Compound  Symmetry  Theory  Result
MgCo6Ga5  Immm  r²SCAN  per-atom electron population of the occupied Co(3d) states 8.0; mean energy of the filled cobalt 3d states measured from the Fermi level -1.80 eV; per-atom electron population of the occupied Ga(4s) states 1.1; mean energy of the filled gallium 4s states measured from the Fermi level -7.57 eV; per-atom electron population of the occupied Ga(4p) states 2.5; mean energy of the filled gallium 4p states measured from the Fermi level -4.27 eV
cubic Cu6FeSnS8  F-43m  r²SCAN  per-atom electron population of the occupied Cu(3d) states 9.6; mean energy of the filled copper 3d states measured from the Fermi level -2.27 eV; per-atom electron population of the occupied Fe(3d) states 6.2; mean energy of the filled iron 3d states measured from the Fermi level -3.87 eV; per-atom electron population of the occupied Sn(5s) states 1.2; mean energy of the filled tin 5s states measured from the Fermi level -8.88 eV
trigonal La2Pt6Si  P-3m1  r²SCAN  per-atom electron population of the occupied La(5d) states 2.1; mean energy of the filled lanthanum 5d states measured from the Fermi level -3.54 eV; per-atom electron population of the occupied La(4f) states 0.2; mean energy of the filled lanthanum 4f states measured from the Fermi level -2.65 eV; per-atom electron population of the occupied Pt(5d) states 9.0; mean energy of the filled platinum 5d states measured from the Fermi level -3.38 eV
monoclinic C6H6Cl2FeN2S2  C2/c  r2SCAN+rVV10  per-atom electron population of the occupied Fe(3d) states 6.2; occupied Fe 3d band center relative to the valence band maximum -3.28 eV; per-atom electron population of the occupied C(2p) states 2.8; occupied C 2p band center relative to the valence band maximum -6.76 eV; per-atom electron population of the occupied N(2p) states 3.5; occupied N 2p band center relative to the valence band maximum -6.33 eV
triclinic C19H16N2O4  P1  r2SCAN+rVV10  per-atom electron population of the occupied N(2p) states 3.6; occupied N 2p band center relative to the valence band maximum -4.49 eV
C18H11BrN3O4Re  P-1  r2SCAN+rVV10  per-atom electron population of the occupied N(2p) states 3.5; occupied N 2p band center relative to the valence band maximum -4.65 eV; per-atom electron population of the occupied H(1s) states 0.6; occupied H 1s band center relative to the valence band maximum -6.20 eV; per-atom electron population of the occupied Br(4p) states 5.5; occupied Br 4p band center relative to the valence band maximum -1.58 eV
monoclinic Li3BiBr6  C2  r2SCAN+rVV10  per-atom electron population of the occupied Bi(6s) states 2.0; occupied Bi 6s band center relative to the valence band maximum -9.29 eV; per-atom electron population of the occupied Bi(6p) states 2.0; per-atom electron population of the occupied Br(4p) states 5.5; occupied Br 4p band center relative to the valence band maximum -1.62 eV
rhombohedral Sc4Rh2PdAg  R-3m  r²SCAN  per-atom electron population of the occupied Ag(4d) states 9.7; mean energy of the filled silver 4d states measured from the Fermi level -5.74 eV
orthorhombic In4GaSn5  Cmmm  r²SCAN  per-atom electron population of the occupied Ga(4p) states 1.8; mean energy of the filled gallium 4p states measured from the Fermi level -4.29 eV; per-atom electron population of the occupied Sn(5s) states 1.6; mean energy of the filled tin 5s states measured from the Fermi level -6.45 eV; per-atom electron population of the occupied Sn(5p) states 2.3; mean energy of the filled tin 5p states measured from the Fermi level -3.19 eV
triclinic Sr2FeTeO6  P-1  r2SCAN+U  per-atom electron population of the occupied O(2p) states 5.2; occupied O 2p band center relative to the valence band maximum -3.82 eV
Mg3AuZn2  P4/mmm  r²SCAN  per-atom electron population of the occupied Au(5d) states 9.8; mean energy of the filled gold 5d states measured from the Fermi level -5.26 eV; per-atom electron population of the occupied Zn(3d) states 10; mean energy of the filled zinc 3d states measured from the Fermi level -7.69 eV
cubic V6SnGe  Pm-3  r²SCAN  per-atom electron population of the occupied V(3d) states 4.0; mean energy of the filled vanadium 3d states measured from the Fermi level -1.41 eV; per-atom electron population of the occupied Sn(5s) states 1.3; mean energy of the filled tin 5s states measured from the Fermi level -8.66 eV; per-atom electron population of the occupied Sn(5p) states 3.2; mean energy of the filled tin 5p states measured from the Fermi level -3.46 eV